{"formula": "quadruple perovskite NdCu₃Fe₄O₁₂", "xc": "Boltzmann equation in r2SCAN+U+rVV10", "mean width of the phonons, as a share of their frequency, in r2SCAN+U with dispersion forces at 300 K [%]": 1.42}